compound  symmetry  system  method  remark  result
Y₃Ru₃Ga₈  #12  -  HSE06 hybrid DFT  -  mean density of states in a window of roughly ±0.4 eV centred on E_F 0.385 states/eV per atom
Al₄Zr₂C₅  #166  As atom occupying an Al lattice site (site 2 of 2), 1 in 12  SG4  -  mean density of states in a window of roughly ±0.4 eV centred on E_F 0.114 states/eV per atom
Ba₂As  #225  neutral As vacancy, 24-atom cell  HISS  -  mean density of states in a window of roughly ±0.4 eV centred on E_F 0.650 states/eV per atom
LiIrPb₂O₆  #146  In atom occupying a Pb lattice site (site 2 of 2), 1 in 8  r2SCAN meta-GGA  -  mean density of states in a window of roughly ±0.4 eV centred on E_F 0.376 states/eV per atom
Ta3Au  P4/mmm  neutral Au vacancy, 32-atom cell  r2SCAN meta-GGA  -  mean density of states in a window of roughly ±0.4 eV centred on E_F 0.849 states/eV per atom
SrPtZn  #187  Hg atom occupying a Zn lattice site, 1 in 8  DFT (PBEsol)  -  mean density of states in a window of roughly ±0.4 eV centred on E_F 0.406 states/eV per atom
Ta₂NbMoSe₈  #44  neutral Ta interstitial, 24-atom cell  r²SCAN+rVV10  doubtful: the cells may differ in a second way, such as a distortion that only some of them made, so their differences needn't come from the stated change  mean density of states in a window of roughly ±0.4 eV centred on E_F 0.412 states/eV per atom
V6WGe  Pm-3  -  HSE06 hybrid DFT  -  mean density of states in a window of roughly ±0.4 eV centred on E_F 0.578 states/eV per atom
Ag₃GeS₄  #121  Se atom occupying a S lattice site, 1 in 16  DFT (PBEsol)  -  mean density of states in a window of roughly ±0.4 eV centred on E_F 0.505 states/eV per atom
AlInGaTe₃  #12  -  r2SCAN meta-GGA  -  mean density of states in a window of roughly ±0.4 eV centred on E_F 0.355 states/eV per atom
Sc₆PtTe₂  #157  -  r²SCAN+SOC  -  mean density of states in a window of roughly ±0.4 eV centred on E_F 0.988 states/eV per atom
Y₂InN  #166  -  DFT (PBEsol)  -  mean density of states in a window of roughly ±0.4 eV centred on E_F 0.581 states/eV per atom
HfSe₃  #11  Co atom occupying a Se lattice site (site 1 of 3), 1 in 24  rVV10  doubtful: the moment doesn't fit the electron count, so bands are partly filled on this k-mesh  mean density of states in a window of roughly ±0.4 eV centred on E_F 0.173 states/eV per atom; spin polarization ratio near the Fermi energy -12.80 %; total spin magnetic moment of the cell 1.964 Bohr magnetons; maximum site-projected spin moment 1.671 Bohr magnetons
Mo3B2  P4/mbm  Rh substituting for Mo (6-fold site), 1 in 18  r2SCAN meta-GGA  -  mean density of states in a window of roughly ±0.4 eV centred on E_F 0.482 states/eV per atom
LaZr₄Se₈  #166  Ti atom occupying a Zr lattice site (site 2 of 2), 1 in 16  r2SCAN meta-GGA  -  mean density of states in a window of roughly ±0.4 eV centred on E_F 0.449 states/eV per atom
Cu10AlZn3Ga2  Amm2  -  EV93  -  mean density of states in a window of roughly ±0.4 eV centred on E_F 0.259 states/eV per atom
PtAg₅  #187  -  optB88-vdW  doubtful  mean density of states in a window of roughly ±0.4 eV centred on E_F 0.348 states/eV per atom
TaS₂  #166  F atom occupying a S lattice site (site 1 of 2), 1 in 16  rVV10  -  mean density of states in a window of roughly ±0.4 eV centred on E_F 0.491 states/eV per atom
HfTiVSi₂Ge  #59  -  r2SCAN meta-GGA  -  mean density of states in a window of roughly ±0.4 eV centred on E_F 0.616 states/eV per atom; highest zone-center phonon frequency of the computed cell 382.9 cm^-1
Ni₃Cu₃Sn₂  #47  neutral antisite Sn on the Ni sublattice (next to 4 Cu, 4 Ni and 4 Sn), 32-atom cell  v2-sregTM  -  mean density of states in a window of roughly ±0.4 eV centred on E_F 0.456 states/eV per atom
Fr₂CuF₅  #123  -  HSE06 hybrid DFT  -  mean density of states in a window of roughly ±0.4 eV centred on E_F 0.000 states/eV per atom; maximum site-projected spin moment 1.305 Bohr magnetons
MgLa₂Zn₃Al₄  #115  neutral antisite Mg on the Al sublattice (site 2 of 3), 30-atom cell  r²SCAN+SOC  -  mean density of states in a window of roughly ±0.4 eV centred on E_F 0.327 states/eV per atom
BaAu₁₁Zn  #2  neutral Au vacancy (next to 10 Au), 26-atom cell  HSE06 hybrid DFT  -  mean density of states in a window of roughly ±0.4 eV centred on E_F 0.237 states/eV per atom
BaIrGe  P213  -  vdW-DF  -  mean density of states in a window of roughly ±0.4 eV centred on E_F 0.613 states/eV per atom